amorphous In-Ga oxide (In:Ga = 1:2), 108 O atoms, defect-free, quenched sample 5 / r2SCAN (remark: such values missed their lab check; a learned potential made the glass) / mean absolute ¹⁷O quadrupolar coupling constant C_Q over all sites 4.40 MHz / mean absolute ¹⁷O quadrupolar coupling constant C_Q over the 82 sites coordinated by 3 metal atoms 4.91 MHz / mean absolute ¹⁷O quadrupolar coupling constant C_Q over the 25 sites coordinated by 4 metal atoms 2.66 MHz